{"formula": "amorphous In-Ga-Zn oxide (In:Ga:Zn = 2:3:1)", "case": "O atom (neighbours Ga at 1.96 Å (which has 3 O), Zn at 1.97 Å (4 O), Ga at 2.03 Å (5 O), In at 2.19 Å (5 O); 2.45 Å from the defect) at an O vacancy (charge +1; the missing O was bonded to 1 In and 2 Ga; nearest metals Ga at 1.8 Å, In at 2.3 Å, Ga at 2.6 Å, Ga at 3.4 Å and Ga at 3.8 Å)", "xc": "r²SCAN", "remark": "not checked against measurements; a learned potential made the glass; this form is never the stable one in HSE06", "isotropic ¹⁷O hyperfine constant a_iso [MHz]": -156, "smallest-magnitude principal component of the oxygen-17 hyperfine interaction [MHz]": -143, "principal ¹⁷O HFCC (middle in magnitude) [MHz]": -144, "principal value of A(¹⁷O) with the largest magnitude [MHz]": -182}
{"formula": "amorphous In-Zn oxide (In:Zn = 1:2)", "case": "O atom (neighbours Zn at 1.95 Å (which has 4 O), In at 2.04 Å (5 O), In at 2.05 Å (4 O); 5.42 Å from the defect) at an O vacancy holding one H (charge 0; as H on metal; the missing O was bonded to 1 In and 2 Zn; nearest metals Zn at 1.8 Å, Zn at 2.0 Å, In at 2.1 Å, In at 3.2 Å and Zn at 3.3 Å)", "xc": "HSE06 on r²SCAN geometries", "remark": "not checked against measurements; a learned potential made the glass; it may ionize in a larger cell; this form is never the stable one in HSE06", "isotropic ¹⁷O hyperfine constant a_iso [MHz]": -72.6, "smallest-magnitude principal component of the oxygen-17 hyperfine interaction [MHz]": -61.7, "principal ¹⁷O HFCC (middle in magnitude) [MHz]": -62.0, "principal value of A(¹⁷O) with the largest magnitude [MHz]": -94.2}
{"formula": "amorphous In-Ga-Zn-O (In:Ga:Zn = 2:1:3)", "case": "O atom (neighbours Zn at 2.03 Å (which has 4 O), Zn at 2.09 Å (4 O), In at 2.20 Å (4 O), In at 2.20 Å (6 O); 4.89 Å from the defect) at an O vacancy holding one H (charge 0; as H on metal; the missing O was bonded to 2 In and 1 Zn; nearest metals Zn at 1.8 Å, In at 2.1 Å, In at 2.3 Å, In at 3.4 Å and Zn at 3.4 Å)", "xc": "HSE06 on r²SCAN geometries", "remark": "not checked against measurements; a learned potential made the glass; it may ionize in a larger cell; this form is never the stable one in HSE06", "isotropic ¹⁷O hyperfine constant a_iso [MHz]": -60.5, "smallest-magnitude principal component of the oxygen-17 hyperfine interaction [MHz]": -49.8, "principal ¹⁷O HFCC (middle in magnitude) [MHz]": -49.9, "principal value of A(¹⁷O) with the largest magnitude [MHz]": -81.8}
{"formula": "amorphous In-Ga-Zn oxide (In:Ga:Zn = 1:1:2)", "case": "O atom (neighbours Zn at 1.84 Å (which has 3 O), Zn at 1.97 Å (4 O), Zn at 1.98 Å (5 O); 3.31 Å from the defect) at an O vacancy (charge +1; the missing O was bonded to 2 In and 2 Zn; nearest metals Zn at 2.0 Å, In at 2.1 Å, In at 2.3 Å, Zn at 2.4 Å and In at 3.2 Å)", "xc": "r²SCAN", "remark": "not checked against measurements; a learned potential made the glass; this form is never the stable one in HSE06", "isotropic ¹⁷O hyperfine constant a_iso [MHz]": -26.3, "smallest-magnitude principal component of the oxygen-17 hyperfine interaction [MHz]": -16.3, "principal ¹⁷O HFCC (middle in magnitude) [MHz]": -16.6, "principal value of A(¹⁷O) with the largest magnitude [MHz]": -46.0}
{"formula": "amorphous In-Ga-Zn-O (In:Ga:Zn = 1:2:1)", "case": "O atom (neighbours Zn at 1.95 Å (which has 4 O), Zn at 1.97 Å (5 O), In at 2.11 Å (5 O), Zn at 2.13 Å (4 O); 2.52 Å from the defect) at interstitial H (charge 0; as unbonded H; nearest metals Zn at 2.3 Å, Ga at 2.5 Å, Zn at 2.7 Å, Ga at 2.7 Å and In at 2.7 Å)", "xc": "LAK on r²SCAN geometries", "remark": "a learned potential made the glass; this form is never the stable one in HSE06", "isotropic ¹⁷O hyperfine constant a_iso [MHz]": -16.4, "smallest-magnitude principal component of the oxygen-17 hyperfine interaction [MHz]": -8.4, "principal ¹⁷O HFCC (middle in magnitude) [MHz]": -8.7, "principal value of A(¹⁷O) with the largest magnitude [MHz]": -32.1}
{"formula": "amorphous In-Ga-Zn-O (In:Ga:Zn = 1:3:2)", "case": "O atom (neighbours Ga at 1.85 Å (which has 4 O), Ga at 1.88 Å (5 O), In at 2.18 Å (5 O); 2.32 Å from the defect) at interstitial H (charge 0; as H on metal; nearest metals In at 2.2 Å, Ga at 2.7 Å, Ga at 2.9 Å, Zn at 3.0 Å and Zn at 3.0 Å)", "xc": "LAK on r²SCAN geometries", "remark": "a learned potential made the glass; this form is never the stable one in HSE06", "isotropic ¹⁷O hyperfine constant a_iso [MHz]": -33.0, "smallest-magnitude principal component of the oxygen-17 hyperfine interaction [MHz]": -17.9, "principal ¹⁷O HFCC (middle in magnitude) [MHz]": -18.5, "principal value of A(¹⁷O) with the largest magnitude [MHz]": -62.6}
{"formula": "InGaZnO₄ in a low-density amorphous state at 4.75 g/cm³", "case": "O atom (neighbours Zn at 1.90 Å (which has 4 O), In at 2.03 Å (4 O), In at 2.05 Å (5 O); 2.44 Å from the defect) at an O vacancy (charge +1; the missing O was bonded to 3 In; nearest metals In at 2.2 Å, In at 2.3 Å, In at 3.0 Å, Zn at 3.2 Å and In at 3.7 Å)", "xc": "r²SCAN", "remark": "not checked against measurements; a learned potential made the glass; this form is never the stable one in HSE06", "isotropic ¹⁷O hyperfine constant a_iso [MHz]": -77.6, "smallest-magnitude principal component of the oxygen-17 hyperfine interaction [MHz]": -69.3, "principal ¹⁷O HFCC (middle in magnitude) [MHz]": -70.3, "principal value of A(¹⁷O) with the largest magnitude [MHz]": -93.2}
{"formula": "amorphous In-Zn oxide (In:Zn = 5:1)", "case": "O atom (neighbours In at 2.03 Å (which has 4 O), In at 2.15 Å (5 O), In at 2.26 Å (6 O); 2.08 Å from the defect) at an O vacancy holding one H (charge 0; as H on metal; the missing O was bonded to 3 In and 1 Zn; nearest metals Zn at 2.1 Å, In at 2.1 Å, In at 2.2 Å, In at 2.4 Å and In at 3.4 Å)", "xc": "r²SCAN", "remark": "not checked against measurements; a learned potential made the glass; it may ionize in a larger cell; this form is never the stable one in HSE06", "isotropic ¹⁷O hyperfine constant a_iso [MHz]": -37.8, "smallest-magnitude principal component of the oxygen-17 hyperfine interaction [MHz]": -24.1, "principal ¹⁷O HFCC (middle in magnitude) [MHz]": -24.3, "principal value of A(¹⁷O) with the largest magnitude [MHz]": -65.1}
{"formula": "Ga-Zn-O in the amorphous phase (Ga:Zn at. ratio 5:1)", "case": "O atom (neighbours Ga at 1.80 Å (which has 3 O), Ga at 1.82 Å (4 O), Zn at 2.08 Å (5 O); 3.03 Å from the defect) at an O vacancy (charge +1; the missing O was bonded to 2 Ga and 1 Zn; nearest metals Ga at 1.9 Å, Ga at 1.9 Å, Zn at 2.6 Å, Ga at 3.1 Å and Ga at 3.3 Å)", "xc": "HSE06 on r²SCAN geometries", "remark": "not checked against measurements; a learned potential made the glass; this form is never the stable one in HSE06", "isotropic ¹⁷O hyperfine constant a_iso [MHz]": -10.8, "smallest-magnitude principal component of the oxygen-17 hyperfine interaction [MHz]": 1.5, "principal ¹⁷O HFCC (middle in magnitude) [MHz]": 2.0, "principal value of A(¹⁷O) with the largest magnitude [MHz]": -35.8}
{"formula": "amorphous Ga-Zn oxide (Ga:Zn = 2:1)", "case": "O atom (neighbours Ga at 1.84 Å (which has 4 O), Ga at 1.85 Å (3 O), Zn at 1.97 Å (4 O); 2.59 Å from the defect) at an O vacancy (charge +1; the missing O was bonded to 2 Ga and 1 Zn; nearest metals Ga at 1.8 Å, Zn at 2.4 Å, Ga at 3.0 Å, Ga at 3.1 Å and Ga at 3.2 Å)", "xc": "LAK on r²SCAN geometries", "remark": "not checked against measurements; a learned potential made the glass; this form is never the stable one in HSE06", "isotropic ¹⁷O hyperfine constant a_iso [MHz]": -62.7, "smallest-magnitude principal component of the oxygen-17 hyperfine interaction [MHz]": -50.5, "principal ¹⁷O HFCC (middle in magnitude) [MHz]": -51.1, "principal value of A(¹⁷O) with the largest magnitude [MHz]": -86.4}
{"formula": "In-Ga-O in the amorphous phase (In:Ga at. ratio 1:1)", "case": "O atom (neighbours Ga at 1.91 Å (which has 5 O), In at 2.10 Å (4 O), In at 2.22 Å (6 O), In at 2.31 Å (6 O); 3.32 Å from the defect) at an O vacancy (charge +1; the missing O was bonded to 1 In and 2 Ga; nearest metals Ga at 1.7 Å, In at 1.9 Å, Ga at 2.6 Å, Ga at 3.3 Å and In at 3.4 Å)", "xc": "r²SCAN", "remark": "not checked against measurements; a learned potential made the glass; this form is never the stable one in HSE06", "isotropic ¹⁷O hyperfine constant a_iso [MHz]": -23.0, "smallest-magnitude principal component of the oxygen-17 hyperfine interaction [MHz]": -12.5, "principal ¹⁷O HFCC (middle in magnitude) [MHz]": -12.6, "principal value of A(¹⁷O) with the largest magnitude [MHz]": -43.8}
{"formula": "amorphous In-Ga-Zn-O (In:Ga:Zn = 3:1:2)", "case": "O atom (neighbours Ga at 1.82 Å (which has 4 O), Zn at 2.02 Å (4 O), In at 2.12 Å (5 O); 2.85 Å from the defect) at an O vacancy (charge +1; the missing O was bonded to 1 In, 1 Ga and 2 Zn; nearest metals Zn at 2.1 Å, Zn at 2.1 Å, In at 2.5 Å, Ga at 2.9 Å and Ga at 3.2 Å)", "xc": "HSE06 on r²SCAN geometries", "remark": "not checked against measurements; a learned potential made the glass; it may ionize in a larger cell; this form is never the stable one in HSE06", "isotropic ¹⁷O hyperfine constant a_iso [MHz]": -41.5, "smallest-magnitude principal component of the oxygen-17 hyperfine interaction [MHz]": -37.6, "principal ¹⁷O HFCC (middle in magnitude) [MHz]": -37.9, "principal value of A(¹⁷O) with the largest magnitude [MHz]": -49.1}
{"formula": "In-Zn-O in the amorphous phase (In:Zn at. ratio 1:3)", "case": "O atom (neighbours Zn at 1.95 Å (which has 4 O), Zn at 1.99 Å (4 O), Zn at 2.00 Å (4 O), Zn at 2.02 Å (4 O); 2.69 Å from the defect) at interstitial H (charge 0; as H on metal; nearest metals Zn at 1.7 Å, Zn at 2.1 Å, Zn at 2.5 Å, Zn at 2.8 Å and Zn at 3.1 Å)", "xc": "HSE06 on r²SCAN geometries", "remark": "a learned potential made the glass; the structure isn't a minimum in HSE06; this form is never the stable one in HSE06", "isotropic ¹⁷O hyperfine constant a_iso [MHz]": -19.3, "smallest-magnitude principal component of the oxygen-17 hyperfine interaction [MHz]": -5.7, "principal ¹⁷O HFCC (middle in magnitude) [MHz]": -5.8, "principal value of A(¹⁷O) with the largest magnitude [MHz]": -46.4}
{"formula": "Ga-Zn-O in the amorphous phase (Ga:Zn at. ratio 1:5)", "case": "O atom (neighbours Zn at 1.96 Å (which has 3 O), Zn at 2.01 Å (3 O), Zn at 2.03 Å (4 O), Zn at 2.20 Å (4 O); 2.89 Å from the defect) at an O vacancy (charge +1; the missing O was bonded to 4 Zn; nearest metals Zn at 1.6 Å, Zn at 2.1 Å, Zn at 2.7 Å, Zn at 2.7 Å and Ga at 3.2 Å)", "xc": "LAK on r²SCAN geometries", "remark": "not checked against measurements; a learned potential made the glass; this form is never the stable one in HSE06", "isotropic ¹⁷O hyperfine constant a_iso [MHz]": -66.0, "smallest-magnitude principal component of the oxygen-17 hyperfine interaction [MHz]": -56.5, "principal ¹⁷O HFCC (middle in magnitude) [MHz]": -56.6, "principal value of A(¹⁷O) with the largest magnitude [MHz]": -85.0}
{"formula": "In-Ga-O in the amorphous phase (In:Ga at. ratio 1:5)", "case": "O atom (neighbours Ga at 1.83 Å (which has 4 O), Ga at 1.85 Å (4 O), In at 2.18 Å (5 O); 3.12 Å from the defect) at an O vacancy (charge +1; the missing O was bonded to 1 In and 2 Ga; nearest metals Ga at 2.1 Å, In at 2.1 Å, Ga at 2.6 Å, Ga at 2.9 Å and Ga at 3.4 Å)", "xc": "HSE06 on r²SCAN geometries", "remark": "not checked against measurements; a learned potential made the glass; it may ionize in a larger cell; this form is never the stable one in HSE06", "isotropic ¹⁷O hyperfine constant a_iso [MHz]": -68.2, "smallest-magnitude principal component of the oxygen-17 hyperfine interaction [MHz]": -65.2, "principal ¹⁷O HFCC (middle in magnitude) [MHz]": -65.3, "principal value of A(¹⁷O) with the largest magnitude [MHz]": -74.0}
{"formula": "Ga-Zn-O in the amorphous phase (Ga:Zn at. ratio 1:1)", "case": "O atom (neighbours Zn at 1.97 Å (which has 4 O), Ga at 1.99 Å (3 O), Ga at 2.01 Å (4 O), Zn at 2.11 Å (4 O); 4.8 Å from the defect) at an O vacancy holding one H (charge 0; as H on metal; the missing O was bonded to 2 Ga and 1 Zn; nearest metals Ga at 1.8 Å, Zn at 2.0 Å, Ga at 2.9 Å, Zn at 3.0 Å and Zn at 3.1 Å)", "xc": "HSE06 on r²SCAN geometries", "remark": "not checked against measurements; a learned potential made the glass; this form is never the stable one in HSE06", "isotropic ¹⁷O hyperfine constant a_iso [MHz]": -73.8, "smallest-magnitude principal component of the oxygen-17 hyperfine interaction [MHz]": -62.4, "principal ¹⁷O HFCC (middle in magnitude) [MHz]": -62.9, "principal value of A(¹⁷O) with the largest magnitude [MHz]": -96.3}